DFT results

| crystal | theory | remark | O* coverage [ML] |
|---|---|---|---|
| O/Pt(111) (1000 L O2 at 450 K) | kinetic Monte Carlo on the mean of r²SCAN and BEEF-vdW | a saddle wasn't confirmed | 0.09 |
| oxygen on Co(0001), after 30 L of O2 at 400 K | kinetic Monte Carlo on the mean of r²SCAN and BEEF-vdW | a bulk oxide is more stable | 0.34 |